KBeB$_3$N$_4$ (Pmma), temperature: 300 by r2SCAN => largest eigenvalue of κ$_{lat}$ (r2SCAN, phonon BTE, T = 300 K) 33.23 W/m·K, direction-averaged phonon thermal conductivity of the isotopically pure crystal at 300 K from the Boltzmann transport equation with r2SCAN 25.06 W/m·K, proportion of heat-carrying phonon scattering due to four-phonon interactions in an r2SCAN BTE calculation at 300 K 10 %, Λ$_{50}$ at 300 K (phonon BTE, r2SCAN) 20.4 nm
Na$_2$Au (I4/mcm) by r2SCAN => E$_f$ -0.3 eV per atom
Na$_3$Cu$_4$Se$_4$ (P2/m), wavelength: 633, thickness: 10 by PBEsol, for the best-conducting or the mean polarisation => lowest plasmon energy for the electric field along the most conductive direction or averaged over directions 1.60 eV
PbAs$_2$O$_6$ (P-31m) by HSE06 => calculated smallest direct gap 4.24 eV
HgBO$_2$ (C2) by GLLB-SC => calculated difference between the direct and fundamental band gaps (GLLB-SC) 0.14 eV
Nd$_8$Ti$_8$O$_{19}$Se$_9$ (C2/m) by r2SCAN => clamped-ion dielectric permittivity ε(∞) 7.22, min. optical phonon freq. -55 cm⁻¹, maximum phonon frequency ω$_{max}$ at Γ (with NAC) 934 cm⁻¹, largest principal Born effective charge of Ti 8.42 e, refractive index for light polarised along the slowest principal axis 2.84
Os2TiAl (Fm-3m) by r2SCAN => calculated density 13.42 g/cm3, energy above the convex hull of competing phases -10 meV per atom, energy of cohesion 6.79 eV per atom, total DOS at the Fermi energy 0.62 per eV per atom
rubidium perrhenate (I-42m) by r2SCAN => average volume per atom 22 Å³/atom
YAuGe (P-6m2) by r2SCAN => ħω_p (minimum over directions) 1.35 eV, max. eigenvalue of the ω$_p$ tensor 1.79 eV, rms group velocity of electrons at the Fermi energy 5.14 10⁵ m/s, ρλ figure of merit 108.6 10⁻¹⁶ Ω m², ρλ along the best axis 102.5 10⁻¹⁶ Ω m², worst-axis ρλ product 123.2 10⁻¹⁶ Ω m²
NaBa2Pt (R-3m) by phonons alone in PBEsol, at 300 K => 300 K mean free path of conduction electrons 7.3 nm
CuInSn$_2$P$_4$ (I-4) by HSE06 => calculated smallest direct gap 0.97 eV
CdAlF$_5$ (Immm) by r²SCAN, of the electrons alone, at long wavelengths => n$_{max}$ − n$_{min}$ 0.025, refr. index 1.448
Li5O(OH)3 (Ama2) by r2SCAN => net magnetic moment μ 0.0 μ_B/atom
YMg$_2$S$_3$ (C2/m) by r²SCAN, from the optical spectrum => intraband plasma frequency 3.19 eV
Sr2Os3B5 (C2) by r2SCAN => net magnetic moment μ 0.0 μ_B/atom
LaPtSi (I4$_1$md) by anisotropic Eliashberg theory in PBEsol => superconducting transition temperature from anisotropic Eliashberg theory 6.2 K; vs measured: superconducting temperature = 3.48 K (tI12)